- amorphous Ga-Zn oxide (Ga:Zn = 1:5), O atom (of a hydroxyl; neighbours Zn at 1.92 Å (which has 4 O), Zn at 2.08 Å (5 O), Zn at 2.09 Å (4 O); H at 1.003 Å; 1.0 Å from the defect) at interstitial H (charge +1; as a hydroxyl; nearest metals Zn at 2.5 Å, Zn at 2.6 Å, Zn at 2.6 Å, Zn at 2.7 Å and Zn at 2.7 Å): HSE06 ΔSCF on r2SCAN geometries (remark: a learned potential made the glass; includes a lasting rearrangement of the glass; without the cell's charged background, about 0.2 eV higher per unit of positive charge) O 1s core-level shift (CLS) from the mean O binding energy in the pristine film 1.46 eV
- amorphous SiO2 on amorphous InGaZnO4, O atom (bonded to 2 Ga at 1.85 to 1.86 Å and 1 In at 2.20 Å; 2.5 Å from the defect's centre; 2.4 Å into the amorphous InGaZnO4 from the interface) at an O vacancy with 2 N in place of 2 O beside it (charge +2; 1.1 Å into the amorphous InGaZnO4 from the interface) in a stack: HSE06 ΔSCF (remark: atoms' shifts narrowly missed their lab check; one small model of the interface; includes a wider rearrangement of the stack; an unsure alignment) defect-induced shift in the O 1s binding energy of the same atom 0.74 eV
- bare Cu2O(111), O atom (bonded to H and C; donating 2 H bonds to O) of intact adsorbed acetylacetone (enol), coverage 0.81 per nm²: HSE06 ΔSCF on r2SCAN+rVV10 geometries (remark: not checked against measurements; another termination may be more stable; the surface is metastable, as it has a lower form; includes a rearrangement of the slab; less sure, as electrons probably drifted into a level that the hole pulls down) O 1s binding energy shift referenced to the O bonded to H and C in gas-phase Hacac 0.09 eV
- GaN capped with SiO₂ on its polar surfaces, O atom (bonded to 1 Si at 1.59 Å and 1 Ga at 1.79 Å with an angle of 129°; 3.7 Å from the defect's centre; 0.9 Å into the amorphous SiO2 from the interface at the Ga face (0001) of GaN) at an N vacancy with added F (charge 0; 0.2 Å into the GaN from the interface at the Ga face (0001) of GaN) in a stack: PBEsol ΔSCF on HSE06 geometries (remark: atoms' shifts narrowly missed their lab check; one small model of the interface) O 1s CLS vs. mean BE inside defect-free a-SiO₂ -1.47 eV, initial-state contribution to the O 1s core-level shift relative to the mean line position inside defect-free amorphous SiO₂ -0.56 eV, final-state relaxation component of the oxygen 1s photoemission shift from the average line inside the amorphous SiO₂ before the defect is introduced -0.91 eV
- amorphous HfO2 on amorphous In2O3, O atom (bonded to 1 H at 1.03 Å and 3 In at 2.15 to 2.22 Å; bonded to the added H; 5.0 Å into the amorphous In2O3 from the interface) at N on O's site with added H (charge +6; 4.6 Å into the amorphous In2O3 from the interface) in a stack: HSE06 ΔSCF (remark: atoms' shifts narrowly missed their lab check; one small model of the interface; includes a wider rearrangement of the stack; an unsure alignment; atoms move off their sites) O 1s CLS vs. mean BE inside defect-free a-In₂O₃ 1.16 eV
- Si(110) with an overlayer of SiO₂, O atom (bonded to 2 Si at 1.62 to 1.66 Å with an angle of 136°; 5.9 Å from the defect's centre; 0.2 Å into the amorphous SiO2 from the interface) at interstitial H (charge -1; 0.3 Å into the Si from the interface) in a stack: r2SCAN ΔSCF on HSE06 geometries (remark: atoms' shifts narrowly missed their lab check; one small model of the interface) O 1s CLS vs. mean BE inside defect-free a-SiO₂ -1.31 eV
- monoclinic HfO2(010) between W(110) electrodes, O atom (bonded to 4 Hf at 2.15 to 2.74 Å; 2.0 Å from the defect's centre; 3.9 Å into the monoclinic HfO2(010) from the electrode's outer plane) at an O vacancy (4.4 Å into the monoclinic HfO2(010) from the electrode's outer plane) in a stack: PBEsol ΔSCF on r2SCAN geometries (remark: atoms' shifts narrowly missed their lab check; one small model of the interface; a lower structure may be missing; the shift's zero is unsure by a few tenths of an eV) ΔEB(O 1s) with respect to the mean EB 3 to 5.5 Å from the metal in monoclinic HfO₂(010) without the defect 0.32 eV, initial-state O 1s binding-energy shift with respect to the mean peak position 3–5.5 Å from the metal in monoclinic HfO₂(010) without the defect 0.51 eV, final-state part of the O 1s CLS vs. the mean line in pristine m-HfO₂(010) at 3–5.5 Å from the metal -0.19 eV
- amorphous InGaZnO₄ with an amorphous Al₂O₃ overlayer, O atom (bonded to 1 H at 0.97 Å, 1 Ga at 2.08 Å, 1 Zn at 2.23 Å and 1 In at 2.26 Å; bonded to the added H; 0.9 Å into the amorphous InGaZnO4 from the interface) at an O vacancy with added H and F (charge +2; 0.6 Å into the amorphous InGaZnO4 from the interface) in a stack: HSE06 ΔSCF (remark: atoms' shifts narrowly missed their lab check; one small model of the interface; includes a wider rearrangement of the stack; an unsure alignment) defect-induced shift in the O 1s binding energy of the same atom 2.33 eV
- HfSiO4 on Si(001), O atom (bonded to 1 Si at 1.75 Å and 2 Hf at 2.09 to 2.17 Å; 1.9 Å from the defect's centre; 1.2 Å into the amorphous HfSiO4 from the interface) at an O vacancy (charge +2; 2.8 Å into the amorphous HfSiO4 from the interface) in a stack: PBEsol ΔSCF on HSE06 geometries (remark: atoms' shifts narrowly missed their lab check; one small model of the interface; a final state kept from drawing electrons into an empty level) defect-induced shift in the O 1s binding energy of the same atom 1.54 eV, O 1s core-level shift in the initial-state approximation, with respect to the same atom in the absence of the defect 1.73 eV, final-state component of the O 1s CLS vs. the same atom in the defect-free cell -0.19 eV
- HfO2 on Si(001), O atom (bonded to 2 Si at 1.64 to 1.74 Å with an angle of 148°; 1.7 Å from the defect's centre; 0.2 Å into the amorphous HfO2 from the interface) at a Si dangling bond (backed by two Si and one O) (charge -1; 0.1 Å into the Si from the interface) in a stack: HSE06 ΔSCF (remark: atoms' shifts narrowly missed their lab check; one small model of the interface) defect-induced shift in the O 1s binding energy of the same atom -0.91 eV
- clean Cu(111), O atom (in C3NiO3; bonded to C; one of 3 alike) of the adsorbed product of the step Ni(CO)4 → Ni(CO)3* + CO*, coverage 1.14 per nm²: RPBE ΔSCF on r2SCAN+rVV10 geometries (remark: not checked against measurements; the product may have lower forms) O 1s binding energy shift relative to O bonded to C in gas-phase Ni(CO)₄ (work function of the adsorbate-free surface added) -3.08 eV
- clean Co(0001), O atom (bonded to 3 Co of the surface; one of 2 alike) of the adsorbed product of the step O2 → O* + O* (O2 dissociates at its O-O bond), coverage 1.19 per nm²: RPBE ΔSCF on r2SCAN+rVV10 geometries (remark: not checked against measurements; the product may have lower forms) O 1s BE shift from O with 2 bonded H neighbors in H₂O vapor (WF of the adsorbate-free surface added) -5.74 eV